Ag1 Au1 Ta1 in #129; GGA-PBEsol; ρλ along the c-axis 27.78 10⁻¹⁶ Ω m²
Al1 Pt2 Sn1 Sr1 in #119; r²SCAN; ρλ along the c-axis 25.38 10⁻¹⁶ Ω m²
Ca1 Cu2 Zn3 in #191; GGA-PBEsol; ρλ along the c-axis 7.475 10⁻¹⁶ Ω m²
B2 C1 Cu2 La1 in #139; r²SCAN; ρλ along the c-axis 16.75 10⁻¹⁶ Ω m²
Ta4NiAl in I422, on the lattice of Zr4NiAl; GGA-PBEsol; ρλ along the c-axis 12.54 10⁻¹⁶ Ω m²
Cu1 In3 Ni1 in #156; r²SCAN; ρλ along the c-axis 20.74 10⁻¹⁶ Ω m²
Ca1 Ga2 Pt2 Sc1 in #164; r²SCAN; ρλ along the c-axis 19.63 10⁻¹⁶ Ω m²
Al2 Mg1 Si2 in #164; GGA-PBEsol; ρλ along the c-axis 36.50 10⁻¹⁶ Ω m²
Ni2 Pd1 Sc3 in #123; r²SCAN; ρλ along the c-axis 8.609 10⁻¹⁶ Ω m²
Cu1 Pd2 Ti1 in #139; r²SCAN; ρλ along the c-axis 9.085 10⁻¹⁶ Ω m²
Hf1 N2 Zr1 in #166, constrained to the YHfN$_{2}$ lattice; r²SCAN; ρλ along the c-axis 11.13 10⁻¹⁶ Ω m²
Al3 Ca2 Zn1 in #166; GGA-PBEsol; ρλ along the c-axis 11.77 10⁻¹⁶ Ω m²
S2 Sc3 in #166, +2.4% [0001] uniaxial strain, lateral dimensions fixed; r²SCAN; ρλ along the c-axis 18.70 10⁻¹⁶ Ω m²; total energy per atom referenced to zero strain 5.490 meV atom⁻¹; uniaxial tensile stress (negative in compression) 3.630 GPa
Co1 Pt1 Si4 in #123; r²SCAN; ρλ along the c-axis 18.92 10⁻¹⁶ Ω m²
Ag1 Ba2 Cd3 in #166, constrained to the Ba$_{2}$Mg$_{3}$Ag lattice; GGA-PBEsol; ρλ along the c-axis 15.71 10⁻¹⁶ Ω m²
Au1 Ca1 Ga2 Pd1 in #119; GGA-PBEsol; ρλ along the c-axis 13.05 10⁻¹⁶ Ω m²
Cu5 Zr1 in #191; r²SCAN; ρλ along the c-axis 7.024 10⁻¹⁶ Ω m²
Cu1 Si1 Zn4 in #123; r²SCAN; ρλ along the c-axis 10.85 10⁻¹⁶ Ω m²
As2 Ba1 Cu1 Nb1 in #119; r²SCAN; ρλ along the c-axis 51.67 10⁻¹⁶ Ω m²
Mo3 Ta2 in #139, constrained to the W$_{2}$Mo$_{3}$ lattice; GGA-PBEsol; ρλ along the c-axis 8.809 10⁻¹⁶ Ω m²
ZrNbV2Ge2 in P4mm; r²SCAN; ρλ along the c-axis 35.54 10⁻¹⁶ Ω m²
SrMgAg2Si2 in P-3m1; r²SCAN; ρλ along the c-axis 19.46 10⁻¹⁶ Ω m²
C1 Si2 Sr1 W2 in #123; r²SCAN; ρλ along the c-axis 38.08 10⁻¹⁶ Ω m²
MgZr2Ir3 in P4/mmm; GGA-PBEsol; ρλ along the c-axis 58.15 10⁻¹⁶ Ω m²
In1 Sn1 in #123; GGA-PBEsol; ρλ along the c-axis 8.226 10⁻¹⁶ Ω m²
ZrTa2Ru3 in P4/mmm; GGA-PBEsol; ρλ along the c-axis 7.494 10⁻¹⁶ Ω m²
Ag2 Ga1 Sn1 in #123; GGA-PBEsol; ρλ along the c-axis 9.779 10⁻¹⁶ Ω m²
Au5 In1 in #123; GGA-PBEsol; ρλ along the c-axis 11.15 10⁻¹⁶ Ω m²
Al1 Cu1 Ti1 in #194; r²SCAN; ρλ along the c-axis 4.746 10⁻¹⁶ Ω m²
Ag1 Ni4 Zr1 in #216, (001) in-plane biaxial strain of -1.2%; GGA-PBEsol; ρλ along the c-axis 12.79 10⁻¹⁶ Ω m²; total energy per atom referenced to zero strain 3.727 meV atom⁻¹; mean in-plane normal stress in the tension-positive convention -3.985 GPa
ScZrCu2Ga2 in P-6m2; r²SCAN; ρλ along the c-axis 10.18 10⁻¹⁶ Ω m²
Ag3AuInSn in P3m1, on the lattice of Pd3AuInSn; r²SCAN; ρλ along the c-axis 12.02 10⁻¹⁶ Ω m²